Calculated properties

According to r²SCAN+rVV10, rhombohedral sodium bifluoride (01-12) deposited on orthorhombic zirconia(100) has a work of separation of 0.717 J/m², a shortest distance across of 2.21 Å and an interface dipole of -2.59 eV.